DFT results

At the hybrid DFT (HSE06) level, W_Mg[0] in Mg2WPd9 (P4/mmm) (48-atom cell) shows a mean density of states in a window of roughly ±0.4 eV centred on E_F of 0.298 states/eV per atom.

According to rev-vdW-DF2, Bi3SbS2Se2Te2 (Cm) has an enthalpy of mixing ΔH_mix from the C2/m end members Sb2SSeTe and Bi2SSeTe of -2.374 meV/atom.

At the DFT (PBEsol) level, the MnCo5Zn2 (100) surface (I4/mmm) (6.0 Å film) shows an average nearest-neighbor distance ⟨d_NN⟩ of 2.376 Å, a vertical distance between the film's topmost and bottommost nuclei of 4.358 Å and a smallest interatomic separation of 2.333 Å.

At the hybrid DFT (HSE06) level, the Mg4Rh5Ge (110) surface (P4/mmm) (4.3 Å film) (remark: doubtful: it includes the strain energy of another functional's geometry) shows a surface energy σ of 1.7 J m-2.

At the hybrid DFT (HSE06) level, the CaCuZnAl (11-20) surface (R3m) (8.5 Å film) shows a mean density of states in a window of roughly ±0.2 eV centred on E_F of 0.398 states/eV per atom.

At the hybrid DFT (HSE06) level, Au substituting for Pd (site 1 of 4) in Pt3Pd7 (P-1) (1 in 21) shows a mean density of states in a window of roughly ±0.4 eV centred on E_F of 1.096 states/eV per atom.

At the DFT (PBEsol) level, Ba2FeO2F2 (I4/mmm) shows a mean density of states in a window of roughly ±0.4 eV centred on E_F of 0.364 states/eV per atom, a spin polarization around the Fermi energy of -76.46 % and a maximum atom-resolved spin moment of 3.025 Bohr magnetons.

According to r²SCAN-L, a (100) film of Sc5GeS5 (about 11 Å thick (on the ordered crystal's own axes)) has a mean density of states in a window of roughly ±0.2 eV centred on E_F of 0.390 states/eV per atom.

At the DFT (r2SCAN) level, Al8PAs5Sb2 (Cm) shows a calculated largest E_g near the Fermi energy of 0.782 eV and a calculated ε(lowest unoccupied) − ε(highest occupied) of 0.782 eV.

At the LDA+U level, Sr2LaFe3O9 (P-3m1) shows a net magnetic moment μ of 0.9 μB/atom.

At the DFT (r2SCAN) level, a neutral Si interstitial in ZrPt2Si2 (P4/nmm) (40-atom cell) shows a mean density of states in a window of roughly ±0.4 eV centred on E_F of 0.390 states/eV per atom.

According to EAM (force field), Co4Fe4PdPt3Ni4 (C2/m) has a B_0 of 181 GPa.

At the PET-OMat-S (machine-learned potential) level, H_i[0] in B-tantalum pentoxide (28-atom cell, Ta-rich) shows an energy of formation of -0.1 eV.

At the rVV10 level, LaHCl2 (Cmcm) (remark: doubtful) shows a harmonic average of the effective mass of holes over crystal directions of 4.817 mₑ.

At the DFT (r2SCAN) level, InAl2As2Sb (P3m1) shows an a of 4.200 Å and a c-axis lattice parameter of 20.95 Å.

At the DFT (r2SCAN) level, In_Co in full-Heusler MnCo2Si (12.5% In) shows a mean density of states in a window of roughly ±0.4 eV centred on E_F of 0.307 states/eV per atom, a spin polarization around the Fermi energy of 34.04 %, a net magnetic moment of the simulation cell (spin only) of 21.53 Bohr magnetons and a maximum atom-resolved spin moment of 3.391 Bohr magnetons.

According to SevenNet-0 (machine-learned potential), Nb_Hf in Mg2HfIn (P4/mmm) (1 in 8) has a substitution energy E_sub of 0.8 eV.

At the hybrid DFT (HSE06) level, the ScInS2 (11-20) surface (P63/mmc) (3.7 Å film) shows a conduction band minimum below the vacuum level of 3.0 eV.

At the DFT (r2SCAN) level, the BaAuNiSn2 (100) surface (P4/nmm) (4.7 Å film) shows a work function φ of 2.8 eV.

At the PET-OMat-S (machine-learned potential) level, Ca3Zn2Ga (P4/mmm) shows a Hill shear modulus of 23.26 GPa, an isotropic Young's modulus in the Voigt–Reuss–Hill (VRH) scheme of 56.61 GPa, an elastic stiffness constant C11 of 53.57 GPa, an elastic stiffness constant C12 of 24.92 GPa, an elastic stiffness constant C13 of 21.95 GPa and an elastic stiffness constant C33 of 55.26 GPa.

At the evGW@r²SCAN level, N_O (4-fold site) in Ba2Sc2O5 (Cm) (1 in 20) shows a calculated largest E_g near the Fermi energy of 2.906 eV and a calculated ε(lowest unoccupied) − ε(highest occupied) of 2.906 eV.

At the hybrid DFT (HSE06) level, Cd substituting for Ag in Ag3VS3Se (R3m) (1 in 12) shows a substitution energy E_sub of -0.8 eV.

At the AM05 level, Ag_Y in AlB2-type yttrium disilicide (1 in 8) shows a mean density of states in a window of roughly ±0.4 eV centred on E_F of 0.483 states/eV per atom.

At the hybrid DFT (HSE06) level, SrPbHf2O6 (Cm) shows an enthalpy of mixing ΔH_mix from the Ima2 end members PbHfO3 and SrHfO3 of 6.903 meV/atom.